Simulation summary

TiMo2Te6 (C2/m) by r²SCAN+rVV10 => avg. Bader vol. (Ti) 10.7 Å³, avg. Bader vol. (Mo) 15.8 Å³, avg. Bader vol. (Te) 32.9 Å³
Ca2Pd3Sn2 (C2/m) by DFT-r2SCAN => avg. Bader vol. (Ca) 14.3 Å³, avg. Bader vol. (Pd) 24.0 Å³, avg. Bader vol. (Sn) 26.4 Å³
Mg2Rh4Zn3 (C2/m) by DFT-r2SCAN => avg. Bader vol. (Mg) 5.1 Å³, avg. Bader vol. (Rh) 19.8 Å³, avg. Bader vol. (Zn) 12.6 Å³
BaTaNbS6 (P3) by r²SCAN+rVV10 => avg. Bader vol. (Ba) 27.2 Å³, avg. Bader vol. (Ta) 12.1 Å³, avg. Bader vol. (Nb) 12.2 Å³, avg. Bader vol. (S) 27.9 Å³
FePd3Pt4 (C2/m) by DFT-r2SCAN => avg. Bader vol. (Fe) 10.2 Å³, avg. Bader vol. (Pd) 14.5 Å³, avg. Bader vol. (Pt) 16.3 Å³
Rb3AgMg2Cl8 (P-3m1) by r²SCAN+rVV10 => avg. Bader vol. (Rb) 29.6 Å³, avg. Bader vol. (Ag) 18.7 Å³, avg. Bader vol. (Mg) 5.9 Å³, avg. Bader vol. (Cl) 36.2 Å³
Y2MgNiO6 (P21/c) by r²SCAN+U => avg. Bader vol. (Y) 11.9 Å³, avg. Bader vol. (Mg) 4.3 Å³, avg. Bader vol. (Ni) 6.5 Å³, avg. Bader vol. (O) 12.0 Å³
C10H10Cl6N2Pt (Ibam) by r²SCAN+rVV10 => avg. Bader vol. (N) 13.6 Å³, avg. Bader vol. (H) 4.5 Å³, avg. Bader vol. (Pt) 14.2 Å³, avg. Bader vol. (C) 10.4 Å³, avg. Bader vol. (Cl) 27.9 Å³